Task: estimate the LAK with a full core hole on r²SCAN geometries result for an O atom (neighbours Ga at 1.81 Å (which has 4 O), Ga at 1.82 Å (4 O), Zn at 2.00 Å (4 O); 2.37 Å from the defect) at an O vacancy (charge +2; the missing O was bonded to 1 In, 1 Ga and 1 Zn; nearest metals Zn at 2.0 Å, In at 2.3 Å, Ga at 2.5 Å, Zn at 3.1 Å and In at 3.3 Å) in a-InGaZnO₄ cooled at a rate of 270 × 10¹² K/s (1 eV broadening, energy scale calibrated to ZnO's measured peak) (remark: such values missed their lab check; a learned potential made the glass).
Answer: onset of the O K-edge absorption (where the cross-section reaches 0.25 Mb) 532.45 eV, centroid of the O K-edge absorption (over 528 to 548 eV) 538.79 eV, peak energy of the O K-edge absorption (1st of 2 peaks) 535.1 eV and peak energy of the O K-edge absorption (2nd of 2 peaks) 541.4 eV